clean Si(001)-2×1 with a single C atom at the nearest non-bonded equivalent surface site, reaction SiH4(g) → SiH3* + H* (dissociative adsorption) at the two atoms of one dimer (bare Si and bare Si), 2.36 nm² surface cell | transition-state theory on r2SCAN+rVV10 (remark: this method missed its lab check on barriers) | log10 k_ads→TS (k in s⁻¹) at 800 °C: 11.1 | log10 k_ads→TS (k in s⁻¹) at 1000 °C: 11.2
otherwise clean GaN(10-10), reaction Ga(CH3)2* + H* → GaCH3* + CH4(g) (elimination from an adsorbed fragment; the group's CH3 leaves with the other site's H) at two bonded surface atoms (Ga-H and N-Ga(CH3)2), 1.32 nm² cell | transition-state theory on r2SCAN+rVV10 (remark: not checked against measurements) | log₁₀ of the first-order rate constant for barrier crossing at 700 °C, in s⁻¹: 1.8 | log₁₀ of the first-order rate constant for barrier crossing at 900 °C, in s⁻¹: 3.8 | log₁₀ of the first-order rate constant for barrier crossing at 1100 °C, in s⁻¹: 5.3
α-cristobalite SiO2(101) with 4.9 single silanols per nm², reaction O-Ru(C5H5)* + H2 → O-RuH* + CpH (co-reactant's ligand exchange; following O-H* + RuCp2 → O-Ru(C5H5)* + CpH; the grafted Ru is bonded to one O and one OH of the surface), 1.63 nm² cell | transition-state theory on HSE06-D3(BJ)//r2SCAN+rVV10 (remark: r2SCAN+rVV10 missed its lab check on barriers; a spin crossing wasn't calculated; the products lie above the transition state) | log10 k_ads→TS (k in s⁻¹) at 300 °C: -0.9 | log10 k_ads→TS (k in s⁻¹) at 400 °C: 1.1
hydroxylated monoclinic HfO₂(001) with 7.6×10¹⁴ cm⁻² bridging OH groups, reaction O-H* + O-Hf(NMe2)3* → (O)2Hf(NMe2)2* + HNMe2 (later ligand exchange; following O-H* + Hf(NMe2)4 → O-Hf(NMe2)3* + HNMe2; the grafted Hf is bonded to two O and one OH of the surface), 1.06 nm² surface cell | transition-state theory on ωB97M-V//r2SCAN+rVV10 (remark: r2SCAN+rVV10 missed its lab check on barriers) | log₁₀ of the first-order rate constant for barrier crossing at 100 °C, in s⁻¹: 6.8 | log₁₀ of the first-order rate constant for barrier crossing at 200 °C, in s⁻¹: 8.2 | log₁₀ of the first-order rate constant for barrier crossing at 300 °C, in s⁻¹: 9.1 | log₁₀ of the first-order rate constant for barrier crossing at 400 °C, in s⁻¹: 9.7
amorphous InGaZnO4 with 6.9 OH per nm², reaction O-H* + Ta(NtBu)(NEt2)3 → O-Ta(NtBu)(NEt2)2* + HNEt2 (first ligand exchange), 1.16 nm² cell | transition-state theory on rev-vdW-DF2//r2SCAN+rVV10 (remark: r2SCAN+rVV10 missed its lab check on barriers; crowded by its periodic images; one patch of a glass that a learned potential made) | log10 k_ads→TS (k in s⁻¹) at 100 °C: 9.6 | log10 k_ads→TS (k in s⁻¹) at 200 °C: 10.1 | log10 k_ads→TS (k in s⁻¹) at 300 °C: 10.3 | log10 k_ads→TS (k in s⁻¹) at 400 °C: 10.5
otherwise H-covered Si(001)-2×1, reaction GeH3CH3(g) → GeH2CH3* + H* (dissociative adsorption) at the two atoms of one dimer (bare Si and bare Si), 2.36 nm² cell | transition-state theory on HSE06-D3(BJ)//r2SCAN+rVV10 with a ωB97M-V cluster correction (remark: r2SCAN+rVV10 missed its lab check on barriers) | log10 k_ads→TS (k in s⁻¹) at 800 °C: 10.2 | log10 k_ads→TS (k in s⁻¹) at 1000 °C: 10.5
α-Al₂O₃(0001), hydroxylated, 15.3 bridging OH groups/nm², reaction O-H* + O-Hf(OH)3* → (O)2Hf(OH)2* + H2O (condensation; following O-H* + HfCl4 → O-HfCl3* + HCl and then O-HfCl3* + H2O → O-HfCl2(OH)* + HCl and then O-HfCl2(OH)* + H2O → O-HfCl(OH)2* + HCl and then O-HfCl(OH)2* + H2O → O-Hf(OH)3* + HCl; the grafted Hf is bonded to one O and two OH of the surface), 1.37 nm² surface cell | transition-state theory on ωB97M-V//r2SCAN+rVV10 (remark: not checked against measurements; the products lie above the transition state) | log₁₀ of the first-order rate constant for barrier crossing at 100 °C, in s⁻¹: 4.8 | log₁₀ of the first-order rate constant for barrier crossing at 200 °C, in s⁻¹: 6.5 | log₁₀ of the first-order rate constant for barrier crossing at 300 °C, in s⁻¹: 7.7 | log₁₀ of the first-order rate constant for barrier crossing at 400 °C, in s⁻¹: 8.4
(111) surface of gold carrying 0.9 F per nm² on the terrace, etch step *AuF2 + *F → AuF3(g) (the Au is an adatom, and takes F from the terrace), 1.16 nm² surface cell | transition-state theory on rev-vdW-DF2//r2SCAN+rVV10 (remark: not checked against measurements; the products lie above the transition state) | log10 of the barrier-crossing rate constant in s⁻¹ at 25 °C: -0.7 | log10 of the barrier-crossing rate constant in s⁻¹ at 250 °C: 4.9 | log10 of the barrier-crossing rate constant in s⁻¹ at 600 °C: 7.8